Computed values

DFT-r2SCAN run on IrLi₄O₅ (P1̄) finished: total magnetic moment per atom = 0.00 Bohr magnetons per atom
PBEsol+DMFT at 600 K run on manganese tungstate (Cmcm), double counting: following, kelvin: 600 finished: relative DMFT spectral weight of the magnetic ions at the poorer gap edge (taken as 0 for no gap or a gap set by a wide band) = 2 %, average long-lived magnetic moment of the Mn atoms from DMFT = 4.8 Bohr magnetons
r²SCAN+rVV10 run on VCr₂GaO₆ (R3) finished: maximum local magnetic moment = 2.37 Bohr magnetons, spontaneous magnetization = 0.24 T, FM stabilisation energy against the most favourable competing order = -32 meV per magnetic atom
DFT-HSE06 run on HfNa₂S₃ (C2/m) finished: calculated bandgap = 2.98 eV